First-principles data

AlGa3Te10 [P1]
functional: LDA
hole mass (harmonic mean over directions): 0.499 m_e

magnesium cadmium zinc telluride (MgCdZn$_2$Te$_4$) [P3m1, trigonal]
functional: LDA
hole mass (harmonic mean over directions): 0.222 m_e